Compound & Space group & Case & Functional & Remark & Result \\
\hline
(112) LiAgMgI4 surface & #82 & - & r2SCAN & - & γ_surf 0.18 J/m² \\
Mg2GaSbN4 & #31 & cobalt at an interstitial site (Co_i) & r2SCAN, against HSE06's band edges & - & defect donor level below the conduction band edge 0.01 eV; distance of the deepest charge transition level from the closer band edge 1.23 eV \\
CuGeAsTe & #160 & - & r2SCAN & - & cell volume per atom 24.6 Å³/atom \\
CdZn4Te4S & #44 & oxygen at an interstitial site (O_i) & r2SCAN & - & binding energy of an extra oxygen atom to the host lattice 0.48 eV; excess volume of the cell with one added O atom over the pristine cell 11.3 Å3; change in total magnetization of the cell upon insertion of one O atom 0.00 μB \\
NaLaMgTeO6 & P21/m & - & HSE06 & - & calculated band gap 4.72 eV \\
Mg15RuSi16O48 & Cm & - & r2SCAN & - & incompressibility 222 GPa \\
Y2Zn5Si & P21/m & (211) surface & r2SCAN+rVV10 & - & work function φ 3.97 eV \\
Sr24MnHf3O32 & #221 & - & r2SCAN & the magnetic order is undecided & largest local moment 2.68 μB; Js 0.03 T; energy of the lowest non-ferromagnetic order relative to the ferromagnetic state 0.0 meV per magnetic atom \\
MgZr6Sn & #187 & start: r²SCAN & G0W0@r2SCAN & - & G0W0 quasiparticle weight at the Fermi level (r2SCAN starting point) 0.69; G0W0/r2SCAN relative band narrowing at EF 6 %; width of the occupied bands in r²SCAN-based single-shot GW 4.86 eV \\
(001) Hf2CoCuSn2 surface & #122 & spin polarization neglected & r2SCAN & may be polar & γ_surf 1.98 J/m² \\
(102) ScTiGe4 surface & #38 & - & r2SCAN+rVV10 & - & γ_surf 1.32 J/m² \\
(010) Mn3Zn11 surface & #71 & - & RPBE & - & E_ads(H) from RPBE -0.09 eV; energy of adsorption of OH (GGA-RPBE) -0.51 eV; RPBE adsorption energy of H relative to that of OH 0.42 eV \\
SrInBi2 & P4/mmm & - & r2SCAN+rVV10 & - & total magnetic moment per atom 0.00 Bohr magnetons per atom \\
La3Ir3O11 & Pn-3 & - & r2SCAN & - & formation enthalpy -2.21 eV/atom \\
Zr4CN3 & #65 & - & r2SCAN & - & average surface energy of the equilibrium crystal shape 1.63 J/m²; degree of flatness of the equilibrium particle shape 1.007; elongation of the Wulff shape 1; sphericity Ψ of the equilibrium particle shape 0.81; E_form (5 nm NP) -1.556 eV/atom \\
Ba2PBr & #166 & - & r2SCAN & - & cell volume per atom 37.7 Å³/atom \\
(120) Sc2Al3 surface & #43 & - & r2SCAN+rVV10 & - & work function φ 4.18 eV \\
(310) Tl9HoTe6 surface & #87 & - & r2SCAN+rVV10 & perhaps lowered by a distortion & γ_surf 0.36 J/m² \\
(101) ordered Sn0.5Ge0.5S2 surface & #82 & - & r2SCAN & - & γ_surf 0.47 J/m² \\
Sr2Pt4Si2As & #119 & lithium at an interstitial site (Li_i) & r2SCAN & - & binding energy of an extra lithium atom to the host lattice 1.09 eV; voltage on addition of one Li atom 1.09 V; excess volume of the cell with one added Li atom over the pristine cell 17.2 Å3; change in total magnetization of the cell upon insertion of one Li atom 0.00 μB \\
Bi2InNbO7 & Pmna & - & HSE06 & - & cell volume per atom 13.9 Å³/atom \\
Y24Al7TcO48 & P1 & - & r2SCAN & - & formation enthalpy -3.65 eV/atom \\
(121) LaNi2Ga5 surface & #71 & spin polarization neglected & r2SCAN & - & work function φ 4.09 eV \\
PdPt4 & #87 & - & r2SCAN & the magnetic order is undecided & largest local moment 0.23 μB; Js 0.16 T; magnitude of the spin polarisation P at the Fermi energy 8 %; energy of the lowest non-ferromagnetic order relative to the ferromagnetic state 0.0 meV per magnetic atom \\
ZnGa2S4 & #111 & - & r2SCAN & - & formation enthalpy -0.88 eV/atom \\
(210) Li2AuSn surface & #216 & - & r2SCAN & - & γ_surf 0.84 J/m² \\
Hf3N & R-3c & - & r2SCAN & - & formation enthalpy -1.03 eV/atom \\
ErRhSn & #189 & - & r2SCAN & 4f moments left out & total magnetic moment per atom 0.00 Bohr magnetons per atom \\
Cu2CoO3 & #59 & neutral oxygen vacancy defect (Vac_O), in the oxygen-rich limit & r2SCAN & - & formation enthalpy 2.78 eV \\
ThRuSi3 & #107 & - & r2SCAN & - & density ρ 7.83 g cm⁻³; decomposition energy ΔEd (compound minus competing phases) -27 meV atom⁻¹; cohesive energy (E_coh) 5.99 eV/atom; density of states at the Fermi level 0.32 per eV per atom \\
Na3ScF6 & #146 & - & r2SCAN & - & total magnetic moment per atom 0.00 Bohr magnetons per atom \\
(210) Ta3Ru5B2 surface & #127 & - & r2SCAN & - & γ_surf 3.22 J/m² \\